Computed values

With r2SCAN meta-GGA, we obtain for Ge2Sn2S3Se (space group R3m) (remark: doubtful: it relaxed to a cell whose proportions differ from the given one's by over 8%) a min. optical phonon freq. at Γ (imag. as negative) of 40.47 1/cm.

With HISS, we obtain for V2WIn (space group P4/mmm) (on the lattice of Ti2WIn) (remark: doubtful) a min. optical phonon freq. at Γ (imag. as negative) of 122.1 1/cm.

With r2SCAN meta-GGA, we obtain for nickel tantalate (space group C2/m) a min. optical phonon freq. at Γ (imag. as negative) of -108.8 1/cm.

With GGA-PBEsol, we obtain for BaCaPdGa (space group R3m) a min. optical phonon freq. at Γ (imag. as negative) of 61.16 1/cm, a phonon-limited basal-plane resistivity at room temperature of 56.92 uOhm cm, a phonon-limited resistivity along the c axis at room temperature of 95.44 uOhm cm, an electron-phonon coupling constant λ of 0.583 and a mean free path of electrons at room temperature of 3.599 nm.

Calculations on Cs2Se (space group Fm-3m) with r2SCAN meta-GGA yield a min. optical phonon freq. at Γ (imag. as negative) of 58.03 1/cm, an average κL at room temperature of 1.213 W/(m K) and an average lattice thermal conductivity of the isotopically pure crystal at room temperature of 1.214 W/(m K).

With MACE-MPA-0 (machine-learned potential), we obtain for Hg2Ag3 (space group C2/m) a min. optical phonon freq. at Γ (imag. as negative) of 54.70 1/cm.

Calculations on Ga5PAsSb3 (space group R3m) with PET-OMat-S (machine-learned potential) yield a min. optical phonon freq. at Γ (imag. as negative) of 34.23 1/cm.

With r²SCAN+D3(BJ)-ATM, we obtain for Li4AgCl5 (space group R-3m) a min. optical phonon freq. at Γ (imag. as negative) of 49.91 1/cm, a direction-averaged optical dielectric constant of 3.138, a n∞ (orientational average) of 1.771 and a birefringence n∥ − n⊥ relative to the optic axis of 0.001.

Calculations on In4P3As (space group P3m1) (+0.8% uniaxial strain along [0001]) with GFN1-xTB (tight binding) yield a min. optical phonon freq. at Γ (imag. as negative) of 30.03 1/cm.

Calculations on LiRu2Si (space group Fm-3m) with r2SCAN meta-GGA yield a min. optical phonon freq. at Γ (imag. as negative) of 185.6 1/cm.

With PET-OMAD-S (machine-learned potential), we obtain for HfZr3C4 (space group Cm) (on the lattice of HfZr3B4) a min. optical phonon freq. at Γ (imag. as negative) of 44.42 1/cm.

With MACE-MPA-0 (machine-learned potential), we obtain for CsLiMgO2 (space group C2/m) a min. optical phonon freq. at Γ (imag. as negative) of 34.49 1/cm.